Calculated properties

orthorhombic TaRhP in #62, point defect S_P, sublattice concentration 1/8
functional: HSEsol
DOS near E_F (about ±0.4 eV): 0.380 states/eV per atom